Simulation summary

Calculations on a Si dangling bond with three O back-bonds plus an added F atom near the interface between SiO2 and Si(001), model 2 (2.6 Å into the amorphous SiO2 from interface 1) with HISS (remark: one site in one model; shallow levels aren't counted; a lower structure may be missing) yield a stable charge state throughout the Si band gap of 0.00 e.